Pt2Ag3 (P42/m); SevenNet-0 (machine-learned potential); formation enthalpy: 0.05 eV/atom
Ga5NP3As (No. 160); PBEsol; formation enthalpy: -0.26 eV/atom
ordered HfZrMo0.75W0.25Ir (No. 215); LDA; formation enthalpy: -0.53 eV/atom
In2SbSe (No. 123); r²SCAN+D4+SOC (remark: doubtful: it includes the strain energy of another functional's geometry); formation enthalpy: -0.36 eV/atom
ordered Zn0.5Mg0.25Cd0.25S0.75Se0.25 (No. 6); WC; formation enthalpy: -0.88 eV/atom
RbKZnGe (No. 38); HSE06; formation enthalpy: -0.12 eV/atom
RbLiBr2 (Immm); LDA; formation enthalpy: -1.90 eV/atom
RbSn2Br5 (No. 140); PBEsol; formation enthalpy: -1.19 eV/atom